Computed values

FePdNi [I4mm] by EAM (force field) => compression modulus 149 GPa
Hf<sub>2</sub>TiO [Cc, no. 9], on the lattice of Hf2ZrO by MACE-MPA-0 (machine-learned potential) => compression modulus 114 GPa
RbKNaAs [P63mc], on the lattice of RbKNaSb by GGA-PBEsol => compression modulus 8 GPa
TiMnIrGe [F-43m, no. 216] by HISS => compression modulus 253 GPa